Computed values

Task: estimate the B2GP-PLYP-D3(BJ)//ωB97X-D3(BJ) result for the gas-phase dissociative electron attachment e⁻ + Se(OiPr)2 → Se(OiPr) + OiPr⁻ (remark: not checked against measurements).
Answer: thermodynamic threshold (T = 0 K) 0.71 eV

Q: What does ωB97M-V//ωB97X-D3(BJ) give for the gas-phase ion-pair formation e⁻ + GeH3(hmds) → GeH2(hmds)⁺ + H⁻ + e⁻ (hmds: bis(trimethylsilyl)amido) (remark: not checked against measurements)?
A: The thermodynamic threshold (T = 0 K) is 8.91 eV.

Q: What does CCSD(T)//ωB97X-D3(BJ) give for dissociative electron ionisation of an isolated IrF(CO)₃ molecule into IrF(CO)₂⁺, neutral CO and 2 outgoing electrons (remark: not checked against measurements)?
A: The thermodynamic threshold (T = 0 K) is 11.05 eV.

Q: What does CCSD(T)//ωB97X-D3(BJ) give for the gas-phase dissociative ionization e⁻ + Te(NHMe)(NEtMe) → Te(NEtMe)⁺ + NHMe + 2 e⁻ (remark: not checked against measurements; a ground state's spin is unsure)?
A: The thermodynamic threshold (T = 0 K) is 9.31 eV.

Task: estimate the CCSD(T)//ωB97X-D3(BJ) result for the gas-phase dissociative electron attachment e⁻ + ZnEt2(NH3) → ZnEt(NH3)⁻ (as loosely held pieces) + C2H5 (remark: not checked against measurements).
Answer: thermodynamic threshold (T = 0 K) 2.23 eV

Q: What does ωB97M-V//ωB97X-D3(BJ) give for the gas-phase ion-pair formation e⁻ + Sn(OH)(iPr-amd) → Sn(OH)⁻ + iPr-amd⁺ (rearranged) + e⁻ (iPr-amd: N,N'-diisopropylacetamidinato) (remark: not checked against measurements)?
A: The thermodynamic threshold (T = 0 K) is 8.29 eV.

Task: estimate the PBE0-D3(BJ)//ωB97X-D3(BJ) result for the gas-phase dissociative ionization e⁻ + Te(NMe2)2 → Te(NMe2) + NMe2⁺ (rearranged) + 2 e⁻ (remark: not checked against measurements).
Answer: thermodynamic threshold (T = 0 K) 7.53 eV

Q: What does B2GP-PLYP-D3(BJ)//ωB97X-D3(BJ) give for the gas-phase dissociative ionization e⁻ + VHEt3 → VEt3 + H⁺ + 2 e⁻ (remark: not checked against measurements)?
A: The thermodynamic threshold (T = 0 K) is 15.84 eV.